Computed values

crystal, space group, system, method, remark, result
Zn5CoO6, #156, "(0001) biaxial strain, ε = -1%", PBEsol, -, "largest spin moment on one atom 2.510 μB; energy relative to the unstrained cell 1.682 meV/atom; mean in-plane stress, positive in tension -2.142 GPa"
CoNaCl3, #63, -, PBEsol, -, largest spin moment on one atom 2.464 μB
CoCu5O4, #41, -, PBE+U, -, largest spin moment on one atom 2.630 μB
NiMg3O4, #221, -, PBEsol, not the ground state; doubtful, largest spin moment on one atom 0.373 μB